{"compound": "Li2 Mg1 Si1 Te4", "space_group": "I4̄2m", "method": "DFT (PBEsol)", "extinction coefficient at 193 nm": 2.356}
{"compound": "C1 Na1 O5 Pu1", "space_group": "P6₃/mmc", "method": "mBEEF", "remark": "doubtful: it includes the strain energy of another functional's geometry", "formation energy from the elements [eV atom⁻¹]": -2.42}
{"compound": "Ba1 Pd2 Sb2 Zr1", "space_group": "P3̄m1", "system": "+1.5% biaxial strain in the (0001) plane", "method": "SCAN", "electronic density of states near the Fermi level (within about 0.2 eV) [states/eV per atom]": 0.471}
{"compound": "Br4 C4 S3", "space_group": "P1̄", "method": "PBEsol+D3(BJ)", "volume [Å³ per atom]": 20.3}
{"compound": "ordered FeAsTe₀.₅Se₀.₅", "space_group": "P1̄", "method": "DFT (PBEsol)", "directional harmonic mean hole mass ⟨1/mh*⟩⁻¹ [m_e]": 1.130}
{"compound": "Cu3 Mo3 Rh2", "space_group": "R32", "method": "MACE-MPA-0 (machine-learned potential)", "elastic stiffness constant C44 [GPa]": 79.28, "Poisson's ratio (Hill)": 0.355, "longitudinal sound velocity vl (polycrystalline) [km/s]": 5.649, "polycrystalline transverse sound velocity [km/s]": 2.680, "θD from elastic constants [K]": 370.1}
{"compound": "Fe1 In1 Nb1 Ru1", "space_group": "F4̄3m", "method": "vdW-DF3-opt2", "remark": "without LO-TO splitting", "top zone-centre optical mode [cm^-1]": 230}
{"compound": "Ni3 Se4 V1", "space_group": "P4̄2m", "system": "+1% biaxial strain in the (001) plane", "method": "MS0", "electronic density of states near the Fermi level (within about 0.2 eV) [states/eV per atom]": 1.004}